According to PBE0-D3(BJ)/SMD//B3LYP-D4, the aqueous-phase Si-H cleavage reaction between HF and the Si(GeH3)(SiH3)(OH)-H cluster representing SiGe (associative attack at 1 molar etchant, with 3 more water molecules included explicitly) (remark: this method missed its lab check) has a Gibbs energy barrier at 25 °C (largest rise from the reactants or any minimum reached first) of 61.7 kJ/mol and a log10 of the Eyring rate per bond in s⁻¹ (25 °C, 1 mol/L of etchant) of 2.0.
According to r2SCAN-D4/SMD//B3LYP-D4, Si-Si bond cleavage in Si(OH)2F-SiH3 (a cluster model of silicon) by HF2⁻ in aqueous solution (associative attack at 1 molar etchant, with 3 more water molecules included explicitly) (remark: this method missed its lab check) has a Gibbs energy barrier at 25 °C (largest rise from the reactants or any minimum reached first) of 60.1 kJ/mol and a log10 of the Eyring rate per bond in s⁻¹ (25 °C, 1 mol/L of etchant) of 2.3.
According to LC-ωPBE-D3(BJ)/SMD//B3LYP-D4, the aqueous cleavage of the Ti-N bond of Ti(OOH)(OH)2-NHTi(OH)3 (a cluster model of titanium nitride in peroxide) by HF with H3O⁺ (3 further explicit waters, etchant at 1 mol/L, its parts already together, an alternative to the lowest path found, a path on which the metal first binds the new group) (remark: this method missed its lab check; rough, as a constrained structure stands in for a saddle; the metal has fewer neighbors than in many solids, so may react far more easily than its film; the metal may hold too few waters; ωB97M-V's barriers on metals are below measured ones; forms with a further bridge, which can be much lower, were left out) has a Gibbs energy barrier at 25 °C (largest rise from the reactants or any minimum reached first) of 29.4 kJ/mol.
According to LC-ωPBE-D3(BJ)/SMD//B3LYP-D4, the aqueous cleavage of the Si-N bond of Si(CH3)2(NH2)-NHSiH3 (a cluster model of SiCN) by acid hydrolysis with H3O⁺ (3 further explicit waters, etchant at 1 mol/L, an alternative to the lowest path found, associative path) (remark: this method missed its lab check; ωB97M-V's Si-N barriers are far below those from measured etch rates) has a Gibbs energy barrier at 25 °C (largest rise from the reactants or any minimum reached first) of 63.6 kJ/mol.
At the ωB97M-V/C-PCM//B3LYP-D4 level, aqueous-phase Si–O bond scission in the SiO2 cluster model Si(OSiH3)2(OH)-OSiH3 by HO2⁻ without O–O cleavage in the anion (associative attack at 1 molar etchant, with 3 more water molecules included explicitly) (remark: this method missed its lab check) shows a Gibbs energy barrier at 25 °C (largest rise from the reactants or any minimum reached first) of 61.0 kJ/mol and a log10 of the Eyring rate per bond in s⁻¹ (25 °C, 1 mol/L of etchant) of 2.1.
At the ωB97M-V/C-PCM//B3LYP-D4 level, the aqueous cleavage of the Si-O bond of Si(CH3)2F-OSiH3 (a cluster model of a low-k organosilicate) by OH⁻ (3 further explicit waters, etchant at 1 mol/L, associative path) (remark: this method missed its lab check) shows a Gibbs energy barrier at 25 °C (largest rise from the reactants or any minimum reached first) of 48.0 kJ/mol and a log10 of the Eyring rate per bond in s⁻¹ (25 °C, 1 mol/L of etchant) of 4.4.
According to ωB97M-V/C-PCM//B3LYP-D4, Si-Si oxidation in SiH(GeH3)2-SiH3 (SiGe model cluster) by H2O2(aq) (3 additional explicit water molecules, 1 M etchant, single-step oxidation) (remark: this method missed its lab check) has a Gibbs energy barrier at 25 °C (largest rise from the reactants or any minimum reached first) of 145.3 kJ/mol and a log10 of the Eyring rate per bond in s⁻¹ (25 °C, 1 mol/L of etchant) of -12.7.
At the ωB97M-V/SMD//B3LYP-D4 level, the reaction of NH3 with Ge(OH)3–OGe(OH)3 (model compound for GeO2) that cleaves the Ge–O linkage in aqueous solution (associative attack at 1 molar etchant, with 3 more water molecules included explicitly) (remark: this method missed its lab check) shows a Gibbs energy barrier at 25 °C (largest rise from the reactants or any minimum reached first) of 56.3 kJ/mol, a log10 of the Eyring rate per bond in s⁻¹ (25 °C, 1 mol/L of etchant) of 2.9 and a log10 of the second-order Eyring rate constant per bond in L mol⁻¹ s⁻¹ (25 °C, dilute limit) of 2.9.
According to LC-ωPBE-D3(BJ)/SMD//B3LYP-D4, the aqueous cleavage of the Si-O bond of SiF2-O in the ring SiF2O(SiH2O)4 (a cluster model of SiO2) by water (in pure water, 3 extra waters treated explicitly, associative pathway other than the most favorable one found) (remark: this method missed its lab check) has a Gibbs energy barrier at 25 °C (largest rise from the reactants or any minimum reached first) of 38.8 kJ/mol.
At the PBE0-D3(BJ)/SMD//B3LYP-D4 level, the aqueous oxidation of the Si-Sb bond of SiH2(OH)-SbH2 (a cluster model of antimony-doped silicon) by H2O2 (stepwise oxidative pathway, 1 M etchant, 3 added explicit waters) (remark: this method missed its lab check) shows a Gibbs energy barrier at 25 °C (largest rise from the reactants or any minimum reached first) of 79.5 kJ/mol and a log10 of the Eyring rate per bond in s⁻¹ (25 °C, 1 mol/L of etchant) of -1.1.
At the ωB97M-V/C-PCM//B3LYP-D4 level, the aqueous cleavage of the Si-N bond of Si(NH2)3-NHCH3 (a cluster model of SiCN) by HF2⁻ (3 further explicit waters, etchant at 1 mol/L, associative path) (remark: this method missed its lab check; ωB97M-V's Si-N barriers are far below those from measured etch rates) shows a Gibbs energy barrier at 25 °C (largest rise from the reactants or any minimum reached first) of 46.2 kJ/mol and a log10 of the Eyring rate per bond in s⁻¹ (25 °C, 1 mol/L of etchant) of 4.7.
At the ωB97M-V/C-PCM//B3LYP-D4 level, the oxidation of the Si-Si bond in the silicon cluster model Si(OH)3-SiH3 by H2O2 in aqueous solution (stepwise oxidative pathway, 1 M etchant, 4 added explicit waters) (remark: this method missed its lab check) shows a Gibbs energy barrier at 25 °C (largest rise from the reactants or any minimum reached first) of 98.3 kJ/mol and a log10 of the Eyring rate per bond in s⁻¹ (25 °C, 1 mol/L of etchant) of -4.4.
At the LC-ωPBE-D3(BJ)/SMD//B3LYP-D4 level, the joint attack of HF and H3O⁺ in water that cleaves the Si–O bond of Si(OH)3-OGe(OH)3 (a molecular model of SiGe oxide) (microsolvated by 3 additional H2O, c(preassociated etchant) = 1 mol/L, associative path) (remark: this method missed its lab check) shows a Gibbs energy barrier at 25 °C (largest rise from the reactants or any minimum reached first) of 60.9 kJ/mol and a log10 of the Eyring rate per bond in s⁻¹ (25 °C, 1 mol/L of preassociated etchant) of 2.1.
According to r2SCAN-D4/SMD//B3LYP-D4, the aqueous cleavage of the Si-Si bond of Si(SiH3)2(OH)-SiH3 (a cluster model of silicon) by HF with H3O⁺ (3 further explicit waters, etchant at 1 mol/L, its parts already together, associative path) (remark: this method missed its lab check) has a Gibbs energy barrier at 25 °C (largest rise from the reactants or any minimum reached first) of 125.9 kJ/mol and a log10 of the Eyring rate per bond in s⁻¹ (25 °C, 1 mol/L of preassociated etchant) of -9.3.
At the r2SCAN-D4/SMD//B3LYP-D4 level, the aqueous cleavage of the Si-C bond of Si(OH)3-CH2SiH3 (a cluster model of SiC or SiCO) by HF2⁻ (6 further explicit waters, etchant at 1 mol/L, associative path) (remark: this method missed its lab check) shows a Gibbs energy barrier at 25 °C (largest rise from the reactants or any minimum reached first) of 139.6 kJ/mol and a log10 of the Eyring rate per bond in s⁻¹ (25 °C, 1 mol/L of etchant) of -11.7.
At the ωB97M-V/C-PCM//B3LYP-D4 level, the aqueous cleavage of the Si-C bond of Si(OH)3-C≡CH (a cluster model of a low-k film, as made or after a plasma) by HF2⁻ (associative attack at 1 molar etchant, with 3 more water molecules included explicitly) (remark: this method missed its lab check; B3LYP-D4 and ωB97M-V disagree, so the saddle may be misplaced) shows a Gibbs energy barrier at 25 °C (largest rise from the reactants or any minimum reached first) of 58.3 kJ/mol and a log10 of the Eyring rate per bond in s⁻¹ (25 °C, 1 mol/L of etchant) of 2.6.